DFT-LDA run on AgNi2Ru (R-3m) finished: density of electronic states g(E) within roughly 0.2 eV on either side of the Fermi level = 1.190 states/eV per atom, ⟨v_F⟩ = 3.080 10⁵ m/s
LDA (VWN) run on Ga2Si (C2/m), in the unit cell of Ga2Al finished: density of electronic states g(E) within roughly 0.2 eV on either side of the Fermi level = 0.388 states/eV per atom, ⟨v_F⟩ = 12.10 10⁵ m/s
DFT (PBEsol) run on PdBaPO6 (P312) finished: density of electronic states g(E) within roughly 0.2 eV on either side of the Fermi level = 0.566 states/eV per atom, isotropic shear modulus μ (Hill approximation) = 46.52 GPa, Hill Young's modulus E_H = 123.0 GPa, second-order elastic constant C11 = 224.2 GPa, second-order elastic constant C12 = 108.3 GPa, second-order elastic constant C13 = 63.90 GPa
DFT (r2SCAN) run on GaGd3O (Pm-3m), uniaxial [001] strain of -3.6% (remark: not the ground state) finished: density of electronic states g(E) within roughly 0.2 eV on either side of the Fermi level = 0.530 states/eV per atom, spin polarization near the Fermi level = 22.19 %, max. atomic spin moment m_s = 7.124 μB, elastic strain energy = 10.57 meV per atom, σ_uniaxial (tensile > 0) = -4.650 GPa
HISS run on TaCaN2 (R-3m) finished: density of electronic states g(E) within roughly 0.2 eV on either side of the Fermi level = 0.247 states/eV per atom, ⟨v_F⟩ = 7.407 10⁵ m/s
DFT-LDA run on NiPtRu2 (Pmmm) finished: density of electronic states g(E) within roughly 0.2 eV on either side of the Fermi level = 1.427 states/eV per atom, ⟨v_F⟩ = 2.988 10⁵ m/s
DFT-LDA run on CsCl-type AlPd finished: density of electronic states g(E) within roughly 0.2 eV on either side of the Fermi level = 0.311 states/eV per atom, ⟨v_F⟩ = 9.973 10⁵ m/s, free-carrier plasma energy averaged over all directions = 8.200 eV, direction-averaged ρλ = 7.882 10⁻¹⁶ Ω m²
optB86b-vdW run on Mg3Y3IrSi2 (P-62m) finished: density of electronic states g(E) within roughly 0.2 eV on either side of the Fermi level = 0.499 states/eV per atom
rVV10 run on ZrTe2 (R-3m), at 3 GPa finished: density of electronic states g(E) within roughly 0.2 eV on either side of the Fermi level = 0.330 states/eV per atom, ⟨v_F⟩ = 5.387 10⁵ m/s
DFT (PBEsol) run on WNbCN (Pmn21) finished: density of electronic states g(E) within roughly 0.2 eV on either side of the Fermi level = 0.130 states/eV per atom
HSE12s run on Al2Pt3La (P6/mmm), shear strain of +4.5% between the [0001] and [11-20] directions finished: density of electronic states g(E) within roughly 0.2 eV on either side of the Fermi level = 0.305 states/eV per atom, elastic strain energy = 8.657 meV per atom, τ = 3.381 GPa
PBEsol+SOC run on In2Mg6N (P4/mmm) (remark: doubtful: the average over energy may be far from the value at the Fermi level itself, and can even change the other way) finished: density of electronic states g(E) within roughly 0.2 eV on either side of the Fermi level = 0.331 states/eV per atom
TM run on MgLa2 (Cmcm) finished: density of electronic states g(E) within roughly 0.2 eV on either side of the Fermi level = 1.146 states/eV per atom
N12 run on Ta3Nb5Au2 (Amm2), at 8 GPa finished: density of electronic states g(E) within roughly 0.2 eV on either side of the Fermi level = 0.856 states/eV per atom
DFT (r2SCAN) run on Ga2AlN2P (P3m1), +1% biaxial strain in the (11-20) plane finished: density of electronic states g(E) within roughly 0.2 eV on either side of the Fermi level = 0.060 states/eV per atom, free-carrier plasma energy averaged over all directions = 1.724 eV, direction-averaged ρλ = 87.71 10⁻¹⁶ Ω m², elastic strain energy = 2.496 meV per atom, mean in-plane stress σ_∥ (positive = tensile) = 2.932 GPa
hybrid DFT (HSE06) run on In3AlSr2 (Cm) finished: density of electronic states g(E) within roughly 0.2 eV on either side of the Fermi level = 0.247 states/eV per atom
r2SCAN+SOC run on SnGe (P-6m2) finished: density of electronic states g(E) within roughly 0.2 eV on either side of the Fermi level = 0.027 states/eV per atom
hybrid DFT (HSE06) run on GaTa (Cmcm) finished: density of electronic states g(E) within roughly 0.2 eV on either side of the Fermi level = 0.173 states/eV per atom, ⟨v_F⟩ = 5.491 10⁵ m/s
HISS run on Al3CuNi2Y3 (P-62m) finished: density of electronic states g(E) within roughly 0.2 eV on either side of the Fermi level = 0.488 states/eV per atom
DFT (r2SCAN) run on GaTa3 (Pm-3n) finished: density of electronic states g(E) within roughly 0.2 eV on either side of the Fermi level = 1.273 states/eV per atom
r2SCAN-L run on W4V (R-3m) finished: density of electronic states g(E) within roughly 0.2 eV on either side of the Fermi level = 0.413 states/eV per atom
SG4 run on AgAuPtTi (I-4m2) finished: density of electronic states g(E) within roughly 0.2 eV on either side of the Fermi level = 0.978 states/eV per atom, ⟨v_F⟩ = 1.587 10⁵ m/s, free-carrier plasma energy averaged over all directions = 2.194 eV, intraband plasma frequency ω_p (E ∥ ab) = 2.525 eV, c-axis Drude plasma frequency = 1.301 eV, direction-averaged ρλ = 24.05 10⁻¹⁶ Ω m²
HSE03 run on Ru2AlB2 (P4/mbm) finished: density of electronic states g(E) within roughly 0.2 eV on either side of the Fermi level = 0.279 states/eV per atom
WC run on InTeS (Cmcm) finished: density of electronic states g(E) within roughly 0.2 eV on either side of the Fermi level = 0.249 states/eV per atom
DFT (r2SCAN) run on Ta2ZrHfSi2 (Cm) finished: density of electronic states g(E) within roughly 0.2 eV on either side of the Fermi level = 0.507 states/eV per atom, free-carrier plasma energy averaged over all directions = 3.962 eV, direction-averaged ρλ = 14.59 10⁻¹⁶ Ω m²
SG4 run on BeCdPb2Bi4 (I-4) finished: density of electronic states g(E) within roughly 0.2 eV on either side of the Fermi level = 0.252 states/eV per atom
mTASK run on ZrHf3 (Cmmm) finished: density of electronic states g(E) within roughly 0.2 eV on either side of the Fermi level = 1.206 states/eV per atom, ⟨v_F⟩ = 4.605 10⁵ m/s
WC run on CoCuAl2 (Cmme), on the lattice of IrCuAl2 finished: density of electronic states g(E) within roughly 0.2 eV on either side of the Fermi level = 0.128 states/eV per atom
DFT (r2SCAN) run on MnAgZnIn (P4mm), -1.5% uniaxial strain along [110] finished: density of electronic states g(E) within roughly 0.2 eV on either side of the Fermi level = 0.387 states/eV per atom, ⟨v_F⟩ = 5.924 10⁵ m/s, max. atomic spin moment m_s = 3.752 μB, σ_uniaxial (tensile > 0) = -1.500 GPa
optB88-vdW+U run on WMoO5 (I4mm) finished: density of electronic states g(E) within roughly 0.2 eV on either side of the Fermi level = 0.414 states/eV per atom
DFT (PBEsol) run on Ni2Ti (Cmcm) (remark: doubtful: the average over energy may be far from the value at the Fermi level itself, and can even change the other way) finished: density of electronic states g(E) within roughly 0.2 eV on either side of the Fermi level = 0.893 states/eV per atom
hybrid DFT (HSE06) run on Au2CuAl (Cmmm), on the lattice of Pd2CuAl finished: density of electronic states g(E) within roughly 0.2 eV on either side of the Fermi level = 0.218 states/eV per atom, ⟨v_F⟩ = 12.20 10⁵ m/s